DFT results

With LDA, we obtain for Ga4 S1 Se2 Te1 in #156 (uniaxially strained by -0.5% along [11-20]) (remark: doubtful: the gap is so narrow that the bands may be crossed or inverted) a calculated band-gap energy of 0.14 eV. Calculations on tetragonal Mo5Si3 in #140 (+4.5% biaxial strain parallel to (110)) with PBEsol yield a calculated band-gap energy of 0.00 eV. In the lab, unstrained Mo5Si3 (I4/mcm) shows a band gap of 0 eV (metallic, no gap). With HSE06@PBE, we obtain for Al4 Ga1 Sb5 in #44 (-0.75% biaxial strain parallel to (010)) a calculated band-gap energy of 1.57 eV. Experiment gives Al0.8Ga0.2Sb (alloy, F-43m) a band gap of 1.49 eV (300 K, cast ingot, p-type 8.6e17 to 2.8e18 cm-3, optical). With B3LYP, we obtain for cubic SrTiO3 in #221 (uniaxially strained by -1% along [001]) a calculated band-gap energy of 3.58 eV. In the lab, unstrained SrTiO3 (Pm-3m) shows a band gap of 3.2 eV (298 K). Calculations on La4LuSc3O12 in P-1 (+2% uniaxial strain along [001]) with PBEsol yield a calculated band-gap energy of 3.80 eV. With HSE06@PBE, we obtain for Al1 Ga1 Sb2 in #8 a calculated band-gap energy of 1.23 eV. With PBE+D3, we obtain for wurtzite AlP (keeping the GaP lattice) a calculated band-gap energy of 1.97 eV. In the lab, unstrained AlP (F-43m) shows a band gap of 2.45 eV (300 K). Calculations on Bi1 O3 Ti1 in #221 (at p = 8 GPa) with r2SCAN yield a calculated band-gap energy of 0.00 eV. With r2SCAN, we obtain for Al1 N2 Sc1 in #156 a calculated band-gap energy of 3.59 eV. Calculations on Ge2 Te5 Y2 in #164 (biaxially strained by +1.5% in the (0001) plane, cell otherwise fixed) with r²SCAN+rVV10 yield a calculated band-gap energy of 1.04 eV. Calculations on VSnSe4 in P-3m1 (+1.5% uniaxial strain along [11-20]) with PBE+D3(BJ) yield a calculated band-gap energy of 0.00 eV. Calculations on C15 CaPt2 with revTPSS yield a calculated band-gap energy of 0.00 eV. Calculations on Pb1 S1 Sn1 Te1 in #160 with SCAN yield a calculated band-gap energy of 0.25 eV. Calculations on a two-dimensional structure of Sb2 Sn1 Te4 with HSE06@PBE yield a calculated band-gap energy of 0.89 eV. With PBE0@PBE, we obtain for WSeTe in P-6m2 a calculated band-gap energy of 1.81 eV. Calculations on Br4 Ti1 in #15 with rSCAN yield a calculated band-gap energy of 1.94 eV.